compound & space group & case & theory & remark & result \\
\hline
uranyl difluoride (UO2F2) & R-3m & 2D sheet, 3 layers & SOGGA & - & directional harmonic mean hole mass ⟨1/m_h*⟩⁻¹ 4.705 m0 \\
ZrTa2Si2 & P4/mbm & (100) surface, 10.3 Å film & DFT-r2SCAN & - & electronic density of states near the Fermi level (within about 0.2 eV) 0.652 states/eV per atom \\
ScPtSn & F-43m & - & DFT-PBEsol & - & computed band-gap energy 0.00 eV \\
MgPb2Sn2S5 & R3m & (11-20) surface, 6.0 Å film & r²SCAN+SOC & - & ionization potential (IP) 4.63 eV \\
niobium monoxide (NbO) & Pm-3m & - & N12 & - & electronic density of states near the Fermi level (within about 0.4 eV) 0.411 states/eV per atom \\
MgCd4Zn2Te7 & Imm2 & neutral Te self-interstitial (Te_{i}), 28-atom cell, from the pure elements & WC & doubtful: it includes the strain energy of another functional's geometry & formation energy 1.67 eV \\
NbRu2RhAl2 & P4mm & - & DFT (LDA) & doubtful: it includes the strain energy of another functional's geometry & formation energy per atom -0.65 eV per atom \\
YRh2PdGa4 & R-3m & - & PET-MAD-S 1.6 (machine-learned potential) & - & stiffness matrix element C44 51.26 GPa; isotropic Poisson ratio (VRH) 0.325; v_L (polycrystal) 4.472 km s⁻¹; S-wave velocity of the polycrystalline material 2.280 km s⁻¹; θ_D from the mean sound velocity 299.1 K \\
Rh5Pt & P4/mmm & (110) surface, 5.7 Å film & DFT-PBEsol & - & computed band-gap energy 0.00 eV \\
Pb5SnS5Te & P3m1 & Bi dopant on a Sn site (Bi_{Sn}), 1 in 4 & DFT-HSE06 & - & computed width of the largest electronic gap close to E_F 0.426 eV; computed HOMO-LUMO energy gap ΔE_HL 0.000 eV \\
Hf5Ge3 & P63/mcm & Ti dopant on a Hf site (Ti_{Hf}) (8-fold site), 10% Ti & DFT-PBEsol & - & electronic density of states near the Fermi level (within about 0.4 eV) 0.512 states/eV per atom \\
Ti3Mo2Pt & P4/mmm & (110) surface, 4.4 Å film & r²SCAN+SOC & doubtful: it includes the strain energy of another functional's geometry & γ_surf 2.29 J m⁻² \\